near-interface V_Ga at Al2SiO5/GaN(0001), 3.5 Å inside GaN from its Ga-polar (0001) interface with Al2SiO5 (interface 1), bonded to 4 N; HISS (remark: one site in one model; a metastable level in HSE06; the defect moves or rebonds away from this site; includes a wider rearrangement of the stack; not converged with the cell's size; the same calculation in HSE06 missed its lab check); transition level above valence band of GaN (+2/+1): 2.42 eV; transition level above valence band of GaN (+2/-1): 2.32 eV
N_O near the Al2O3/GaN(0001) interface, Ga-face (0001) GaN/amorphous Al2O3 interface 1, 1.1 Å on the a-Al2O3 side, bonded to 2 Al + 1 Ga; HISS (remark: one site in one model; one charge is only metastable; the glass itself may hold the carrier; includes a wider rearrangement of the stack; not converged with the cell's size; the same calculation in HSE06 missed its lab check); transition level above valence band of GaN (+5/+4): -0.71 eV